DFT results

When Mo2AuC (R-3m, rhombohedral) is calculated with MACE-MPA-0 (machine-learned potential), the bulk elastic modulus is 144 GPa.
When B5P3Sb2 (R3m) (+3% biaxial strain in the (0001) plane, other dimensions held) is calculated with r2SCAN, the E_strain is 26.29 meV per atom and the mean in-plane stress (negative in compression) is 9.237 GPa.
When LaHg3Al (I4mm, tetragonal) is calculated with SevenNet-l3i5 (machine-learned potential), the lowest ω_opt(Γ) (< 0 if imaginary) is 14.93 cm-1.
We ran r2SCAN on In5N3Sb2 (R-3m, rhombohedral) (remark: without LO-TO splitting) and found that its ω_max(Γ) is 491 cm-1.
When Na2YScSe4 (P2/m) is calculated with PBEsol, the mean high-frequency relative permittivity is 6.769 and the orientationally averaged refractive index in the long-wavelength limit is 2.602.
We ran evGW0@r2SCAN on HgGa2PbBr4 (C2/m, monoclinic) and found that its theoretical lowest direct bandgap is 3.039 eV.
When Sc2Al3AgSe8 (Imm2, orthorhombic) is calculated with r2SCAN, the direction-averaged hole mass m_h (harmonic mean) is 0.444 m₀, the max. Γ phonon freq. (computed cell) is 353.2 cm-1 and the mixing enthalpy with respect to F-43m Sc5AgSe8 and F-43m Al5AgSe8 is 12.08 meV per atom.
When MgSn2As2 (C2/m, monoclinic) is calculated with MACE-MPA-0 (machine-learned potential), the volume is 24.6 A^3/atom.
We ran r2SCAN on MgPb7SSe7 (P3m1) and found that its volume is 34.4 A^3/atom.
When Ti2W3 (R-3m, rhombohedral) is calculated with OFR2, the volume is 15.8 A^3/atom.
When MgPtCuIn (F-43m, cubic) is calculated with PBEsol, the volume is 16.0 A^3/atom.
We ran r2SCAN on MgYAu2Ga2 (P-3m1, trigonal) and found that its E_form is -0.69 eV per atom.
We ran r2SCAN+SOC on Ba2Tl2O5 (Ima2, orthorhombic) (+2.4% (001) biaxial strain) and found that its E_strain is 9.039 meV per atom and its mean in-plane stress (negative in compression) is 3.245 GPa.
We ran r2SCAN on ordered Sc0.125Ga0.75Al0.125N (P-42m, tetragonal) and found that its volume is 11.6 A^3/atom.
When Mo2RuAl (Immm, orthorhombic) is calculated with PBEsol, the density of states within about 0.2 eV of the Fermi energy is 0.468 states/eV per atom, the avg. Fermi velocity v_F is 4.910 10⁵ m/s, the isotropic shear modulus μ (Hill approximation) is 129.0 GPa, the Young's modulus (Voigt–Reuss–Hill average) is 330.0 GPa, the direction-averaged Drude plasma frequency is 5.737 eV and the (ρλ)_avg over directions is 9.889 10⁻¹⁶ Ω m².
We ran PBEsol on Nb6C2ON3 (Cm, monoclinic) (-1.2% (001) biaxial strain) and found that its lowest ω_opt(Γ) (< 0 if imaginary) is 184.8 cm-1.